Calculated properties

[HSE06] rhombohedral HCoO₂ (R-3m), (11-20) facet, film thickness 11.4 Å: ionization potential = 6.45 eV
[HSE06] monoclinic Ge₂ZrF₈ (C2/m), 2D form, layer count 1: ionization potential = 7.78 eV
[PBEsol] Y2AuP2O (C2/m), (110) surface, 3.8 Å film: ionization potential = 5.24 eV
[HSE06] rhombohedral ordered Cd₀.₆Hg₀.₄Se (R3m), (11-20) facet, film thickness 8.6 Å: ionization potential = 6.05 eV
[PBEsol] trigonal SnV₂O₆ (P-31m), (11-20) facet, film thickness 7.3 Å: ionization potential = 6.01 eV
[r²SCAN] monoclinic Cd₂PbSeTe₂ (Cm), (010) facet, film thickness 9.0 Å: ionization potential = 5.17 eV
[HSE06] hexagonal YKO₂ (P6₃/mmc), (11-20) facet, film thickness 5.1 Å: ionization potential = 3.73 eV
[r²SCAN] AlCoCl₆, 2D form: ionization potential = 7.54 eV
[HSE06] tetragonal AlNaI₄ (I-4), (100) facet, film thickness 14.3 Å: ionization potential = 7.20 eV
[r²SCAN] antifluorite Mg₂Ge (Fm-3m), (111) facet, film thickness 14.7 Å: ionization potential = 3.32 eV
[HSE06] CaAl2Te4 (P4/nbm), (100) surface, 12.0 Å film: ionization potential = 6.14 eV
[HSE06] orthorhombic Au₂BaSiSe₄ (I222), (001) facet, film thickness 8.2 Å: ionization potential = 5.94 eV